Within derived from AMSET without the carriers' screening of phonons (r2SCAN's bands fitted to HSE06's, with spin-orbit coupling), and from the phonons' Boltzmann equation (r2SCAN), Y2ScN3 [P-3m1] is found to have a peak figure of merit with holes at 600 K for the lattice scaled from 300 K of 0.126.
ludwigite-type BCu2FeO5 was studied in r2SCAN+U, where its shear modulus equals 63 GPa and its Young's modulus equals 165 GPa.
orthorhombic CuRhZr [Cmcm, no. 63] (wavelength: 633, thickness: 10) was studied in DFT-PBEsol, where its mean absorption of a small sphere in water from 400 to 700 nm equals 12.8 μm² per μm³, its mean absorption of a small sphere in water from 700 to 1350 nm equals 5.2 μm² per μm³ and its mean ε2 of the transitions between bands from 800 to 2500 nm equals 37.8.
Within DFT-r2SCAN, tetragonal BLiMgN2 [I-4m2, no. 119] is found to have a volume of 13 Å³/atom.